bare m-ZrO2(-111) surface, C atom (in C2H5; bonded to 2 H and C, and to Zr of the surface; C-C 1.53 Å, C-surface Zr 2.39 Å) of the adsorbed product of the step ZnEt* → Zn* + Et* (earlier: ZnEt2 dissociates at its bond to Et), at a coverage of 0.75/nm²
functional: PBEsol ΔSCF on r2SCAN+rVV10 geometries
remark: not checked against measurements; the product may have lower forms
C 1s BE shift relative to C bonded to 3 H and C in isolated gas-phase DEZ: -2.15 eV

amorphous HfO2 bearing 6.7 OH groups per square nanometer, C atom (bonded to 3 H and C; the higher in binding energy of 2 such) of intact adsorbed iPrOH, at a coverage of 0.84/nm²
functional: r2SCAN ΔSCF on r2SCAN+rVV10 geometries
remark: not checked against measurements; one small patch, and a learned potential made the glass
core-level C 1s binding-energy shift (relative to C bonded to 3 H and C in gaseous iPrOH, 1.52 Å from its heavy neighbour): -0.85 eV
initial-state part of the C 1s shift (relative to C bonded to 3 H and C in gaseous iPrOH, 1.52 Å from its heavy neighbour): 0.41 eV
final-state (screening) part of the C 1s shift (relative to C bonded to 3 H and C in gaseous iPrOH, 1.52 Å from its heavy neighbour): -1.26 eV

amorphous Al2O3 bearing 7.2 OH groups per square nanometer, C atom (in C16H41N4Ta; bonded to N and 3 C) of reacted Ta(NtBu)(NEt2)3 (turned into C16H41N4Ta (with H2 from the slab, on O)), at a coverage of 0.45/nm²
functional: PBEsol ΔSCF on r2SCAN+rVV10 geometries
remark: not checked against measurements; one small patch, and a learned potential made the glass; the surface is metastable, as it has a lower form; other products may be lower
core-level C 1s binding-energy shift (relative to C bonded to N and 3 C in gaseous Ta(NtBu)(NEt2)3): -0.08 eV

bare Ru(0001), C atom (in C14H18Ru; bonded to 2 H and 2 C; one of 2 alike) of reacted Ru(EtCp)2 (rearranged), coverage 0.99 per nm²
functional: r2SCAN ΔSCF on r2SCAN+rVV10 geometries
remark: not checked against measurements; other products may be lower; the hole is probably overscreened in this small cell; a charge-transfer final state, so the main line may lie higher
core-level C 1s binding-energy shift (relative to C bonded to 2 H and 2 C in gaseous Ru(EtCp)2, after adding the adsorbate-free surface's work function): 0.20 eV
final-state (screening) part of the C 1s shift (relative to C bonded to 2 H and 2 C in gaseous Ru(EtCp)2, after adding the adsorbate-free surface's work function): -1.41 eV